Calculated properties

a-In-Ga-O (cation ratio In:Ga = 3:1), In atom (bonded to 6 O at 2.05 to 2.34 Å), sample 5, generated by quenching, no defect introduced; DFT-r2SCAN (remark: such values missed their lab check, which had only other elements; a learned potential made the glass); quadrupole coupling C_Q of ¹¹⁵In -140 MHz; field-gradient asymmetry η 0.70
a-In-Ga-O (cation ratio In:Ga = 1:2), In atom (bonded to 5 O at 2.10 to 2.18 Å), sample 4, generated by quenching, no defect introduced; DFT-r2SCAN (remark: such values missed their lab check, which had only other elements; a learned potential made the glass); quadrupole coupling C_Q of ¹¹⁵In 242 MHz; field-gradient asymmetry η 0.78
amorphous InGaZnO4 cooled from the melt at 3 K/ps, In atom (with a share of the trapped electrons; neighbours O at 2.22, 2.27, 2.34 and 2.39 Å; H at 2.12 Å; nearest metal In at 2.84 Å; 1.73 Å from the defect) at an O vacancy holding one H (charge -1; as H on metal; the missing O was bonded to 2 In and 2 Zn; nearest metals In at 1.7 Å, Zn at 1.9 Å, In at 2.1 Å, Zn at 2.4 Å and Ga at 3.4 Å); LAK on r²SCAN geometries (remark: such values missed their lab check, which had only other elements; a learned potential made the glass; it may ionize in a larger cell; metals trap two of the electrons, and in HSE06 such forms are almost never as stable as charge +1; the sign means little, as η is near 1); quadrupole coupling C_Q of ¹¹⁵In -205 MHz; field-gradient asymmetry η 0.83
a-In-Zn-O (cation ratio In:Zn = 5:1), In atom (bonded to 5 O at 2.03 to 2.39 Å), sample 5, generated by quenching, no defect introduced; HSE06 on r²SCAN geometries (remark: such values missed their lab check, which had only other elements; a learned potential made the glass; the sign means little, as η is near 1); quadrupole coupling C_Q of ¹¹⁵In -335 MHz